{"compound": "Rb₂TiBr₂Cl₄", "space_group": "I4/mmm", "method": "r2SCAN+D3(BJ)", "volume per atom [Å³/atom]": 28}